Simulation summary

Compound & Case & Method & Remark & Result \\
\hline
HCHO/α-cristobalite SiO$_2$(101), surface groups: 2.4 OSiMe3 nm⁻² + 2.4 OH nm⁻² & coverage 0.61 per nm², reacted: C2H5O (with CH3 from the surface, on Si) & HSE06-D3//r²SCAN+rVV10 & not checked against measurements; one of several forms of this termination; other products may be lower & reactive adsorption energy from the gas (negative if exothermic) -2.37 eV \\
surface reaction SiH$_3$OCH(CH$_2$N(CH$_3$)$_2$)(CH$_3$)(ads) → dmap(ads) + SiH$_3$(ads) on Ni/Si-terminated NiSi(111) & dmap: 1-dimethylamino-2-propoxide & optB88-vdW//rev-vdW-DF2 & not checked against measurements & ΔE of reaction with adsorbates at infinite separation -1.17 eV \\